DFT results

- (110)-oriented Al2NiPtCo2 surface (P4mm, no. 99), film thickness 5.9 Å: PBEsol+DMFT largest lasting moment of a d shell in the paramagnet 1.198 μB, largest instantaneous moment of a d shell 1.694 μB, mass enhancement of the quasiparticles 2.433
- Sc2Sr2O5 (C2/m, no. 12): DFT-r2SCAN hole mass (harmonic mean over directions) 1.456 m_e
- WNbS4 (P-6m2), Fe substituting for Nb, 1 in 4: rev-vdW-DF2 density of states within about 0.4 eV of the Fermi level 0.196 states/eV per atom
- Au2IrMg3 (P4/mmm, no. 123): BEEF-vdW density of states within about 0.4 eV of the Fermi level 0.309 states/eV per atom
- SrSnGe (P3m1), In substituting for Sn, 1 in 9: DFT-PBEsol (remark: doubtful) substitution energy -0.05 eV
- Zr4RuPd (P4/mmm), neutral Pd vacancy, 24-atom cell, from the pure elements: DFT-HSE06 (remark: doubtful: it includes the strain energy of another functional's geometry) formation energy 2.55 eV
- PdCr2Te6 (P-31m, no. 162): MS-B86bl net magnetic moment 0.59 μB/atom
- (001)-oriented CuHf2Ge surface (P21/m, no. 11), film thickness 14.0 Å: PET-OMat-S (machine-learned potential) surface energy 1.93 J/m2
- (100)-oriented GaInSSe surface (P2/m, no. 10), film thickness 18.9 Å: DFT-PBEsol mean distance to the nearest neighbour 2.440 Å, distance between the film's outermost nuclei 18.66 Å, shortest distance between two atoms 2.364 Å
- Au4InBiSb2 (I4/mmm): mBEEF density of states within about 0.4 eV of the Fermi level 0.450 states/eV per atom
- Zn2MnO3 (Cc, no. 9), neutral interstitial H atom (H_i), cell size N_atoms = 36: DFT-PBEsol (remark: doubtful: it relaxed to a cell whose proportions differ from the given one's by over 8%) calculated gap between filled and empty levels 0.000 eV
- TiCoSi (Pnma): DFT-r2SCAN volume 12.8 Å³/atom
- BaRu2O8 (C2/m), (110) surface, 4.7 Å film: DFT-PBEsol work function 5.59 eV
- SnCd2Br6 (C2/m, no. 12): PET-MAD-S 1.6+D3(BJ) (machine-learned potential) bulk modulus 18 GPa
- Al2Fe6B (P-62m, no. 189), neutral Fe monovacancy (VFe) (14-fold site), cell size N_atoms = 27: PBEsol+DMFT largest lasting moment of a d shell in the paramagnet 1.831 μB, largest instantaneous moment of a d shell 2.332 μB
- MoSTe (Pmmn), sheet, 2 layers: r2SCAN+D3(BJ)-ATM ionization energy 5.17 eV